Compound, Symmetry, Functional, Formation energy from the elements [eV atom⁻¹]
Ba2(O2)2·H2O, Fmm2, r2SCAN, -1.68